crystal  space group  method  E(VB) − E(VB−1) [eV]
LiSmS2  R-3m  r²SCAN  0.14
KFe(CO)3(CN)3  R-3  r2SCAN+rVV10  0.01